DFT results

BiMe3 adsorbed on α-cristobalite SiO2(101) with 4.9 single silanols per nm², adsorbed without dissociation, 0.61/nm² by r2SCAN+rVV10 (remark: this method missed its lab check) -> adsorption energy, defined as E(adsorbate/surface) − E(surface) − E(free adsorbate) -0.48 eV
reaction InFCl2(g) + e⁻ → InFCl⁻(g) + Cl(g) by ωB97M-V//ωB97X-D3(BJ) (remark: not checked against measurements) -> thermodynamic threshold energy at 0 K 0.41 eV
rhombohedral ZnInGaO4 (indium gallium zinc oxide) in No. 160, Mn_Ga by DD-RSH-CAM (remark: this charge state isn't settled) -> d_min(Mn–O), q = +4 1.75 Å, off-center distance of the Mn dopant, charge state +4 0.00 Å, d_min(Mn–O), q = 0 1.90 Å, off-center distance of the Mn dopant, charge state 0 0.00 Å
GaN (P63mc) with Zn on 1.39% of the Ga sites (6.1×10²⁰ cm⁻³), periodic array of neutral dopants, at the undoped r2SCAN lattice, no spin-orbit coupling by DFT-r2SCAN (remark: not checked against measurements; the mass is rough, as the band is strongly mixed) -> band velocity renormalization v/v_undoped at the Fermi surface (corrected for Brillouin-zone folding) 0.86
cubic Ge (germanium) in No. 227, substitutional As on the Ge site at the 30° Shockley partial dislocation, Burgers vector 1/6⟨112⟩, line along ⟨110⟩, glide plane (111), core structure: glide set, with its core atoms paired along the line, one defect per 16.1 Å of line by DFT-r2SCAN -> distance between arsenic and its closest atom in the bulk, charge +1 2.5 Å, Lowdin charge of As, bulk defect in charge state +1 0.08 e
Ta_Mo+V_S defect complex in free-standing 2H-MoS2 single layer by r2SCAN+rVV10 (remark: not checked against measurements) -> binding energy (neutral defects, isolated defects minus complex) 0.13 eV
Cl-passivated Si(001)-(2×1) with rebonded SB step edges, reaction Si2H6(g) + Cl* → SiH3* + SiH3Cl(g) (exchange with a surface group; the two bonds swap partners) at a surface Si atom that is rebonded to a step, 4.73 nm² surface cell by rev-vdW-DF2//r2SCAN+rVV10 (remark: not checked against measurements) -> E_ads before reaction (negative = bound) -0.30 eV
a 2-atom Ti cluster on bare WC(0001), ending in W, lowest form found, unreacted with the surface by r2SCAN+rVV10 (remark: this method missed its lab check) -> binding energy per atom relative to isolated adatoms (positive = bound) -0.01 eV, energy required to detach a single atom from the cluster onto the bare surface as an isolated adatom -0.01 eV, energy per atom above the bulk-metal reference 0.19 eV, Eb/n relative to isolated gas-phase atoms (positive = bound) 4.68 eV